According to HSE06 on r2SCAN geometries, an O atom (bonded to 2 In, 1 Ga and 1 Zn; 3.98 Å from the defect) at interstitial H (charge -1; as H on metal; nearest metals In at 1.8 Å, In at 1.9 Å, In at 2.6 Å, Zn at 3.2 Å and In at 3.6 Å) in amorphous InGaZnO4 generated with a cooling rate of 270 K/ps (remark: such values missed their lab check; a learned potential made the glass; usually not the lowest form at this charge) has a NQCC C_Q for ¹⁷O of -3.51 MHz.